optB88-vdW on rev-vdW-DF2 geometries gives an ordered monolayer of the thiol C12H26S (R-SH → RS* + H*, R = dodecyl, H* on a surface anion) on bare MgO(100) (3.25 molecules per nm², 2 per cell) (remark: this kind of calculation missed its lab check; such changes were mostly too negative; protons moved, so the layer isn't quite the equation's product) a coating-induced vacuum level shift without band bending of 0.49 eV.
r2SCAN meta-GGA gives an O atom (bonded to 3 In and 1 Ga; 2.88 Å from the defect) at an O vacancy (charge 0; the missing O was bonded to 3 In and 1 Ga; nearest metals Ga at 1.5 Å, In at 2.2 Å, In at 2.2 Å, In at 2.8 Å and In at 3.6 Å) in amorphous oxide with a metal composition of In:Ga:Zn = 10:1:1 (remark: not checked against measurements; a learned potential made the glass; the structure isn't a minimum in HSE06; includes a lasting rearrangement of the glass; with the core hole its sign may differ) an initial-state chemical shift of the O 1s binding energy from its mean in the defect-free film of -0.01 eV and an O 1s binding energy shift in the initial-state approximation, relative to the same atom without the defect of -0.10 eV.
r2SCAN with HSE06 band edges gives vanadium (V, which isn't a vacancy) on Ga's site in alpha-Ga2O3 (R-3c) (with the pure elements as reservoirs) (remark: not checked against measurements) an E_form (EF at midgap) of -1.93 eV and an equilibrium charge state for a mid-gap Fermi level of 1 e.
DD-RSH-CAM predicts that Ni on Al's site in Ga3AlP4 (P-43m) (an ordered alloy) (remark: this method missed its lab check on levels) has a PL band width W(300 K) for electron capture by the 0 state of 0.22 eV.